Calculated properties

crystal; space group; theory; result
LaRhPdSn; P-6m2, no. 187; r²SCAN; "electric field gradient Vzz at Sn 16.8 ×10²¹ V/m²; Sn quadrupolar asymmetry parameter ηQ 0.00"
chernovite-(Y) (yttrium orthoarsenate); -; r²SCAN; "electric field gradient Vzz at O 12.7 ×10²¹ V/m²; O quadrupolar asymmetry parameter ηQ 0.10; magnitude of CQ(O) 7.87 MHz; highest O NQR frequency 2.36 MHz"
K2SrPuO4; P2/m, no. 10; r2SCAN+U; "electric field gradient Vzz at Sr 10.1 ×10²¹ V/m²; Sr quadrupolar asymmetry parameter ηQ 0.65; magnitude of CQ(Sr) 74.5 MHz; highest Sr NQR frequency 12.0 MHz"
LaPt3Ga5; Pnma; r²SCAN; "electric field gradient Vzz at La -9.39 ×10²¹ V/m²; La quadrupolar asymmetry parameter ηQ 0.15; magnitude of CQ(La) 46.8 MHz; highest La NQR frequency 10.0 MHz"
Mo(S2O5)(SO4); Cc, no. 9; r2SCAN+U; "electric field gradient Vzz at Mo 13.3 ×10²¹ V/m²; Mo quadrupolar asymmetry parameter ηQ 0.13; magnitude of CQ(Mo) 7.07 MHz; highest Mo NQR frequency 2.11 MHz"
Ag4GeSb3Te8; R-3m, no. 166; r2SCAN+rVV10; "electric field gradient Vzz at Ge -0.14 ×10²¹ V/m²; Ge quadrupolar asymmetry parameter ηQ 0.00; magnitude of CQ(Ge) 0.683 MHz; highest Ge NQR frequency 0.114 MHz; electric field gradient Vzz at Sb 1.23 ×10²¹ V/m²; Sb quadrupolar asymmetry parameter ηQ 0.05"
AgRhSe2; R-3m, no. 166; r²SCAN; "electric field gradient Vzz at Ag -18.6 ×10²¹ V/m²; Ag quadrupolar asymmetry parameter ηQ 0.00; electric field gradient Vzz at Rh 5.18 ×10²¹ V/m²; Rh quadrupolar asymmetry parameter ηQ 0.00; electric field gradient Vzz at Se 4.77 ×10²¹ V/m²; Se quadrupolar asymmetry parameter ηQ 0.00"
Pt2AgZn6; C2/m; r²SCAN; "electric field gradient Vzz at Ag 7.33 ×10²¹ V/m²; Ag quadrupolar asymmetry parameter ηQ 0.21"
Sr2CuReN4; P21/m, no. 11; r²SCAN; "electric field gradient Vzz at Cu 14.4 ×10²¹ V/m²; Cu quadrupolar asymmetry parameter ηQ 0.06; magnitude of CQ(Cu) 76.6 MHz; highest Cu NQR frequency 38.3 MHz; electric field gradient Vzz at Re -4.24 ×10²¹ V/m²; Re quadrupolar asymmetry parameter ηQ 0.63"
CaPdPtGa2; I-4m2; r²SCAN; "electric field gradient Vzz at Ca -1.44 ×10²¹ V/m²; Ca quadrupolar asymmetry parameter ηQ 0.00; magnitude of CQ(Ca) 1.42 MHz; highest Ca NQR frequency 0.304 MHz; electric field gradient Vzz at Pd 1.90 ×10²¹ V/m²; Pd quadrupolar asymmetry parameter ηQ 0.00"
K2Zr(NH2)6; R-3c; r²SCAN; "electric field gradient Vzz at K 0.86 ×10²¹ V/m²; K quadrupolar asymmetry parameter ηQ 0.00; magnitude of CQ(K) 1.26 MHz; highest K NQR frequency 0.629 MHz; electric field gradient Vzz at Zr 1.26 ×10²¹ V/m²; Zr quadrupolar asymmetry parameter ηQ 0.00"
Ba6Pt2AsI3; C2/m; r2SCAN+rVV10; "electric field gradient Vzz at As 1.75 ×10²¹ V/m²; As quadrupolar asymmetry parameter ηQ 0.05; magnitude of CQ(As) 13.2 MHz; highest As NQR frequency 6.59 MHz"
TaCo4Ir; F-43m, no. 216; r²SCAN; "electric field gradient Vzz at Ta 0.00 ×10²¹ V/m²; electric field gradient Vzz at Co -4.36 ×10²¹ V/m²; Co quadrupolar asymmetry parameter ηQ 0.00; magnitude of CQ(Co) 44.3 MHz; highest Co NQR frequency 9.49 MHz; electric field gradient Vzz at Ir 0.00 ×10²¹ V/m²"
YPd2GaSi; P4/nmm, no. 129; r²SCAN; "electric field gradient Vzz at Y 3.62 ×10²¹ V/m²; Y quadrupolar asymmetry parameter ηQ 0.00; electric field gradient Vzz at Ga -3.08 ×10²¹ V/m²; Ga quadrupolar asymmetry parameter ηQ 0.00; magnitude of CQ(Ga) 12.7 MHz; highest Ga NQR frequency 6.36 MHz"
Eu3Ag2In9; Immm, no. 71; r²SCAN; "electric field gradient Vzz at Ag -0.92 ×10²¹ V/m²; Ag quadrupolar asymmetry parameter ηQ 0.05"
RbKTl2Br4; P2/m, no. 10; r2SCAN+rVV10; "electric field gradient Vzz at Rb -0.39 ×10²¹ V/m²; Rb quadrupolar asymmetry parameter ηQ 0.96; magnitude of CQ(Rb) 1.26 MHz; highest Rb NQR frequency 0.720 MHz; electric field gradient Vzz at K 0.186 ×10²¹ V/m²; K quadrupolar asymmetry parameter ηQ 0.83"
K2TlVO4; Pmmn, no. 59; r²SCAN; "electric field gradient Vzz at V -2.49 ×10²¹ V/m²; V quadrupolar asymmetry parameter ηQ 0.59; magnitude of CQ(V) 3.13 MHz; highest V NQR frequency 0.647 MHz"
Ni2Te3O8; C2/c, no. 15; r2SCAN+U; "electric field gradient Vzz at Ni 2.26 ×10²¹ V/m²; Ni quadrupolar asymmetry parameter ηQ 0.82; magnitude of CQ(Ni) 8.86 MHz; highest Ni NQR frequency 4.90 MHz"
Ti6CoRh5; Cmmm, no. 65; r²SCAN; "electric field gradient Vzz at Co 2.27 ×10²¹ V/m²; Co quadrupolar asymmetry parameter ηQ 0.06; magnitude of CQ(Co) 23.1 MHz; highest Co NQR frequency 4.94 MHz"
Y4InTe2Se; P2/m, no. 10; r2SCAN+rVV10; "electric field gradient Vzz at In 5.20 ×10²¹ V/m²; In quadrupolar asymmetry parameter ηQ 0.23; magnitude of CQ(In) 97.1 MHz; highest In NQR frequency 16.1 MHz; electric field gradient Vzz at Se -2.81 ×10²¹ V/m²; Se quadrupolar asymmetry parameter ηQ 0.22"
RuRhAl2; P4/mmm; r²SCAN; "electric field gradient Vzz at Al 0.80 ×10²¹ V/m²; Al quadrupolar asymmetry parameter ηQ 0.91; magnitude of CQ(Al) 2.84 MHz; highest Al NQR frequency 0.762 MHz"
C17H17N3Zn; C2/c; r2SCAN+rVV10; "electric field gradient Vzz at Zn -14.6 ×10²¹ V/m²; Zn quadrupolar asymmetry parameter ηQ 0.30; magnitude of CQ(Zn) 43.2 MHz; highest Zn NQR frequency 12.7 MHz"
Na4ZnPd3O8; C2/m, no. 12; r²SCAN; "electric field gradient Vzz at Zn 13.7 ×10²¹ V/m²; Zn quadrupolar asymmetry parameter ηQ 0.14; magnitude of CQ(Zn) 40.3 MHz; highest Zn NQR frequency 12.0 MHz"
La2Pd3ZnAl4; P-4m2, no. 115; r²SCAN; "electric field gradient Vzz at La 6.70 ×10²¹ V/m²; La quadrupolar asymmetry parameter ηQ 0.04; magnitude of CQ(La) 33.4 MHz; highest La NQR frequency 7.15 MHz; electric field gradient Vzz at Zn -3.02 ×10²¹ V/m²; Zn quadrupolar asymmetry parameter ηQ 0.00"
Ca2FeN2; Pnma, no. 62; r²SCAN; "electric field gradient Vzz at Fe 12.1 ×10²¹ V/m²; Fe quadrupolar asymmetry parameter ηQ 0.52"
AgMnOS; P4/nmm; r²SCAN; "electric field gradient Vzz at Ag 5.81 ×10²¹ V/m²; Ag quadrupolar asymmetry parameter ηQ 0.00; electric field gradient Vzz at Mn -2.98 ×10²¹ V/m²; Mn quadrupolar asymmetry parameter ηQ 0.00; magnitude of CQ(Mn) 23.8 MHz; highest Mn NQR frequency 7.14 MHz"
CuMnSe2; P-4m2; r²SCAN; "electric field gradient Vzz at Cu -0.40 ×10²¹ V/m²; Cu quadrupolar asymmetry parameter ηQ 0.00; magnitude of CQ(Cu) 2.13 MHz; highest Cu NQR frequency 1.07 MHz; electric field gradient Vzz at Mn -0.09 ×10²¹ V/m²; Mn quadrupolar asymmetry parameter ηQ 0.00"
InZrCl5; C2/c, no. 15; r2SCAN+rVV10; "electric field gradient Vzz at In -2.83 ×10²¹ V/m²; In quadrupolar asymmetry parameter ηQ 0.48; magnitude of CQ(In) 52.9 MHz; highest In NQR frequency 8.65 MHz; electric field gradient Vzz at Zr 16.3 ×10²¹ V/m²; Zr quadrupolar asymmetry parameter ηQ 0.34"
Sc2Mg5Al; Amm2, no. 38; r²SCAN; "electric field gradient Vzz at Al 1.34 ×10²¹ V/m²; Al quadrupolar asymmetry parameter ηQ 0.26; magnitude of CQ(Al) 4.73 MHz; highest Al NQR frequency 1.40 MHz"
RhTiRuSe4; Cm, no. 8; r²SCAN; "electric field gradient Vzz at Rh 2.27 ×10²¹ V/m²; Rh quadrupolar asymmetry parameter ηQ 0.01; electric field gradient Vzz at Ti -3.81 ×10²¹ V/m²; Ti quadrupolar asymmetry parameter ηQ 0.34; magnitude of CQ(Ti) 22.8 MHz; highest Ti NQR frequency 4.82 MHz"
Mn4Se5S; C2/m, no. 12; r²SCAN; "electric field gradient Vzz at S 1.38 ×10²¹ V/m²; S quadrupolar asymmetry parameter ηQ 0.61; magnitude of CQ(S) 2.31 MHz; highest S NQR frequency 1.22 MHz"
Zr3Ni2PdZn3; P-62m, no. 189; r²SCAN; "electric field gradient Vzz at Zr -2.46 ×10²¹ V/m²; Zr quadrupolar asymmetry parameter ηQ 0.55; magnitude of CQ(Zr) 10.5 MHz; highest Zr NQR frequency 2.99 MHz; electric field gradient Vzz at Ni 6.53 ×10²¹ V/m²; Ni quadrupolar asymmetry parameter ηQ 0.00"